First-principles data

With HSE06 on r²SCAN geometries, we obtain for an In atom (bonded to 5 O at 2.06 to 2.39 Å) in amorphous In-Ga-Zn oxide (In:Ga:Zn = 2:1:2) (defect-free, quenched sample 5) (remark: such values missed their lab check, which had only other elements; a learned potential made the glass; the sign means little, as η is near 1) a ¹¹⁵In quadrupolar coupling constant C_Q of -326 MHz.

With PBEsol, we obtain for the band of the bend of OH bonded to two Al (the highest in wavenumber of 3 such; 6 modes per cell) at the reacting site before the step O-H* + HfBr4 → O-HfBr3* + HBr on hydroxylated α-Al2O3(0001), with 15.3 bridging OH per nm² (1.4 nm² cell) (remark: not checked against measurements) an integrated IR absorption intensity per cell, polarised along the surface normal of 51 km/mol.

Calculations on an ordered monolayer of the amine C6H7N (R-NH2 → RNH2*, R = phenyl) on pristine (10-10) facet of Ru with rev-vdW-DF2 (remark: this kind of calculation missed its lab check; at one density or more, a ring has leant over, and binds through its carbons) yield a packing density with the lower energy per molecule (3.49 vs. 4.36) of 3.49 molecules/nm².

Calculations on layer of N adatoms on the (110) surface of RuAl with mixed Al-Ru termination (1.01 nm² cell) with RPBE//rev-vdW-DF2 (remark: not checked against measurements; the surface itself rearranges) yield an E_f per adsorbate at 11.8 nm⁻² (average, referenced to N2(g)) of 0.35 eV.

With ωB97X-D3(BJ), we obtain for the gas-phase protolysis TaH3Cp2 + CH3C(O)OH → TaH3(CH3C(O)O)Cp + CpH a r(Ta–C) of the reacting bond in the first reactant of 2.38 Å, a BO_Mayer(Ta–C) of the reacting bond in reactant 1 of 2.00, a Ta Hirshfeld charge (first reactant) of 0.25 e, a length of the hydrogen–oxygen bond that reacts in the second reactant of 0.97 Å and a Mayer bond order of the reacting H-O bond in the second reactant of 0.95.

Calculations on a Ga atom (with a share of the trapped electrons; neighbours O at 1.84, 1.93 and 1.98 Å; nearest metal Zn at 2.71 Å; 1.69 Å from the defect) at an O vacancy holding one H (charge -1; as H on metal; the missing O was bonded to 1 In, 1 Ga and 2 Zn; nearest metals Ga at 1.7 Å, Zn at 1.9 Å, In at 2.1 Å, Zn at 2.2 Å and Zn at 3.4 Å) in amorphous InGaZnO4 (cooled at 270 K/ps) with r2SCAN (remark: such values missed their lab check; a learned potential made the glass; metals trap two of the electrons, and in HSE06 such forms are almost never as stable as charge +1) yield a nuclear quadrupole coupling constant C_Q of ⁷¹Ga of 21.5 MHz and a quadrupolar asymmetry parameter ηQ of 0.27.

With r²SCAN on r²SCAN+rVV10 geometries, we obtain for a C atom (bonded to 3 H and C; C-C 1.48 Å) of intact adsorbed acetylacetone (enol) on aminated monoclinic HfO2(001), with 3.8 bridging NH2 and 3.8 bridging OH per nm² (coverage 0.95 per nm²) (remark: the surface is metastable, as it has a lower form; at best metastable, as a reacted form is lower) an initial-state Bader charge of C (no core hole) of 0.07 e, a net Bader charge of the core-ionized carbon atom, core-hole charge included of -1.10 e and a gain in QTAIM electron population of the adsorbate due to the core hole (exaggerates the charge transfer) of 0.09.

With HSE06, we obtain for Mg on Pb's site in galena (PbS) (Fm-3m) (remark: this method missed its lab check) a sole stable charge state of 0.00 e.

Calculations on an O atom (bonded to 3 Al at 1.76 to 1.90 Å; 2.6 Å from the defect's centre; 3.0 Å into the amorphous Al2O3 from the interface) at interstitial H (charge -1; 3.1 Å into the amorphous Al2O3 from the interface) in a stack of amorphous ZrO2 on amorphous Al2O3 with HSE06 ΔSCF (remark: atoms' shifts narrowly missed their lab check; one small model of the interface; includes a wider rearrangement of the stack; includes this model's interface dipole) yield an O 1s BE shift (reference: mean peak position inside the amorphous ZrO2, defect absent) of 0.66 eV.

With r²SCAN on HSE06 geometries, we obtain for a substitutional sulfur atom adjacent to a substitutional selenium atom in Si (charge +1, spin 1/2, about C3v symmetry, nucleus: Si with 1 S at 2.29 Å and 3 Si at 2.33 to 2.36 Å, with the most spin, mean of 3 alike) (remark: probably depends on the cell's size; sensitive to the k-mesh; the isotropic part lacks core polarization) a Fermi-contact hyperfine coupling a for silicon-29 of -21.7 MHz and an axial component b of the ²⁹Si hyperfine tensor (A∥ = a + 2b) of -5.87 MHz.

Calculations on the reaction O(surface) + Cl2(g) → 2 Cl(surface) + 1/2 O2(g) on hexagonal La2O3(0001), clean at the outset, after O→Cl exchange of 0.8 O per nm² with 2 Cl per O removed (1.20 nm² cell) with HSE06//r²SCAN+rVV10 (remark: not checked against measurements) yield a ΔEr averaged over coverage from 0 to this value of -1.88 eV.

With RPBE-D3//r²SCAN+rVV10, we obtain for atomic N adsorbed on fluorinated bixbyite In2O3(111), with 10.1 F per nm² (coverage 0.56 per nm²) (remark: not checked against measurements; the gap nearly closes, so it's sensitive to the cell and method; one of several forms of this termination; a bond of the surface opens) an adsorption energy (negative if bound) of -1.80 eV and an adsorption energy relative to ½ N2 of 3.26 eV.

With LDA, we obtain for Sc,Cl-codoped t-Hf0.5Zr0.5O2 (P42/nmc) with 6.25% Sc on the cation sublattice and 3.12% Cl on the anion sublattice (stress-free, one quasi-random Hf15Zr15Sc2O62Cl2 cell) (remark: the same calculation in r2SCAN+rVV10 missed its lab check; the tetragonal cell is distorted, and is tetragonal only on average) an εr^S (static, mean) of 30.6, a lowest principal static dielectric constant at constant strain of 21.4, an intermediate principal static dielectric constant at constant strain of 33.2 and a maximum principal value of the clamped static dielectric tensor (constant strain) of 37.1.

With r2SCAN, we obtain for Zn2SnO4 (P4122) with Ce on 6.25% of the Zn sites (1.5×10²¹ cm⁻³) (periodic array of neutral dopants, site beside 4 O, at the undoped r2SCAN lattice, site symmetry 2, no spin-orbit coupling) (remark: not checked against measurements) a total spin moment per impurity of 1.03 Bohr magnetons, a magnetic moment of the cerium atom of 0.89 Bohr magnetons and a spin moment on the atoms adjacent to Ce of -0.03 Bohr magnetons.

With HSE06 on r²SCAN geometries, we obtain for an O atom (bonded to 1 In and 3 Zn; 3.40 Å from the defect) at an O vacancy with one H 3.9 Å away (charge -1; as H on metal; the missing O was bonded to 1 In and 3 Zn; the metals nearest to the vacant site are Zn at 1.5 Å, Zn at 1.7 Å, Zn at 1.8 Å, Zn at 2.6 Å and Zn at 2.9 Å) in amorphous In-Zn oxide (In:Zn = 1:3) (remark: such values missed their lab check; a learned potential made the glass; metals trap two of the electrons, and in HSE06 such forms are almost never as stable as charge +1) a ¹⁷O quadrupole coupling C_Q (eQV_zz/h) of -2.68 MHz.

With r²SCAN+rVV10, we obtain for HNMe2 adsorbed on Ge(100)-(2×1), with one SH and one H on each dimer, and every SH on the same side of the row (coverage 0.78 per nm², reacted: C2H8N (with H from the surface, unbound)) (remark: not checked against measurements; other products may be lower) an adsorption energy of the reacted state relative to the gas-phase molecule (negative if exothermic) of -0.84 eV.

Calculations on B_C associated with H near the interface of SiO2 on 4H-SiC(11-20) (2.2 Å into the 4H-SiC from interface 1) with HSE06 (remark: one site in one model; a metastable level; this method missed its lab check) yield an ε(+1/0) − E_VBM, 4H-SiC of 0.27 eV.

Calculations on a Zn atom (bonded to 4 O; 2.37 Å from the defect) at an O vacancy holding two H (charge +2; as one H on metal and a hydroxyl; the missing O was bonded to 2 Ga and 1 Zn; nearest metals Ga at 1.7 Å, Zn at 2.0 Å, Ga at 2.9 Å, Zn at 3.0 Å and Ga at 3.3 Å) in a-Ga-Zn-O (cation ratio Ga:Zn = 1:5) with HSE06 on r²SCAN geometries (remark: such values missed their lab check; a learned potential made the glass) yield a ⁶⁷Zn quadrupole coupling C_Q (eQV_zz/h) of -28.7 MHz.

With HSE06 on r²SCAN geometries, we obtain for an In atom (bonded to 5 O at 2.07 to 2.23 Å) (the higher in coupling of 2 such) in a-In-Zn-O (cation ratio In:Zn = 2:1) (defect-free, quenched sample 5) (remark: such values missed their lab check, which had only other elements; a learned potential made the glass) a ¹¹⁵In quadrupolar coupling constant C_Q of -217 MHz.

Calculations on mode I cleavage on (111) in Pb (Fm-3m) (cut between atomic planes 2.88 Å apart) with r2SCAN yield a cohesive stress at a rigid separation of 1.05 Å of 3.28 GPa, a cohesive stress at a rigid separation of 1.4 Å of 2.46 GPa, a cohesive stress at a rigid separation of 1.9 Å of 1.52 GPa, a cohesive stress at a rigid separation of 2.6 Å of 0.73 GPa and a cohesive stress at a rigid separation of 3.6 Å of 0.22 GPa.

Calculations on Al-doped polar orthorhombic HfO2 (Pca2₁) with Al on 12.5% of cation sites and charge-compensating vacancies on 3.12% of O sites ((111) film at -2% biaxial strain, one quasi-random Hf28Al4O62 cell, uniform polarization reversal through the tetragonal structure) with HSE06 on r²SCAN+rVV10 geometries (remark: not checked against measurements; a more distorted form of the stress-free polar phase is lower; the path passes a structure below both polar states; the tetragonal structure is distorted) yield a barrier height for polarization switching of 7.4 meV per formula unit.

With rev-vdW-DF2 on r²SCAN+rVV10 geometries, we obtain for one Cd atom on a free-standing pristine HfS2 monolayer with the octahedral 1T structure (remark: the same calculation in r2SCAN+rVV10 missed its lab check; may not be converged) a transition-state energy relative to the isolated atom, for passage through the sheet of 4.53 eV.

With ωB97M-V//ωB97X-D3(BJ), we obtain for the gas-phase dissociative ionization e⁻ + Hf(NH2)2(NMe2) → Hf(NH2)2 + NMe2⁺ (rearranged) + 2 e⁻ (remark: not checked against measurements; the spin-orbit correction may lower a closed shell slightly too much) a thermochemical threshold Eth(0 K) of 9.46 eV.

Calculations on a freestanding ZrO2 membrane with (101) faces and 6 cation layers, derived from the tetragonal P42/nmc polymorph (indexed on a 3.6 × 3.6 × 5.2 Å cell, bare, doped with 1 Y for Zr and 1 interstitial H per 45 Å² cell, dopants in the outermost cation layer) with PBEsol on r²SCAN+rVV10 geometries (remark: not checked against measurements) yield an Y solution energy with bixbyite Y2O3 and H2O as sources and monoclinic ZrO2 as sink of -1.696 eV per Y and a ΔE_vac(doped) − ΔE_vac(undoped) with ΔE_vac taken as dopant-side face minus far face of -1.24 eV.